Computed values

| Formula | Space group | Method | Near-Fermi-level density of states (DOS, window half-width ≈ 0.4 eV) [states/eV per atom] |
|---|---|---|---|
| AgLi$_5$AlSn | R3m, no. 160 | PW91 | 0.322 |